Ga₂Ba₂O₅ [No. 12] by DFT-r2SCAN => low-frequency dielectric constant 19.0
Ag₂CuC₃N₃S₃ [No. 8] by DFT-r2SCAN => low-frequency dielectric constant 6.2
zinc blende beryllium selenide [No. 216] by DFT (LDA) => low-frequency dielectric constant 7.6
ScGaMgSe₂Te₂ [No. 5], in the unit cell of MgGaAlSe₂Te₂ by DFT-r2SCAN => low-frequency dielectric constant 9.8
La3NOS2 [C2/m], +1.5% shear strain between [100] and [010] by DFT-PBEsol => low-frequency dielectric constant 18.3
Ba4SSe3 [P4/mmm] by DFT-PBEsol => low-frequency dielectric constant 14.5
MgNb2O6 [Amm2] by DFT-PBEsol => low-frequency dielectric constant 7.2 [expt.: MgNb2O6 (Pbcn): static permittivity = 21.4 (ceramic, at microwave frequency)]
SrRa₂SeS₂ [No. 15] by DFT-r2SCAN => low-frequency dielectric constant 15.8
Al₃In₂As₃P₂ [No. 44] by DFT-r2SCAN => low-frequency dielectric constant 11.3
Li₃SbSe₄ [No. 121] by DFT-r2SCAN => low-frequency dielectric constant 7.3
potassium hydride [No. 194] by DFT-r2SCAN => low-frequency dielectric constant 6.9
TaBa₂ScO₆ [No. 38] by DFT-PBEsol (remark: doubtful) => low-frequency dielectric constant 97.2
SnMg₂GeN₄ [No. 31], -1.5% strain along [100], no Poisson relaxation by DFT-r2SCAN => low-frequency dielectric constant 9.0
CuCsC₂ [No. 131] by DFT-r2SCAN => low-frequency dielectric constant 6.8
Cd4ZnS4Se [R3m], +1.2% biaxial strain in the (0001) plane by DFT-r2SCAN => low-frequency dielectric constant 9.5
Rb4OBrI [I4mm], on the lattice of K4OBrI by DFT-PBEsol (remark: doubtful) => low-frequency dielectric constant 7.5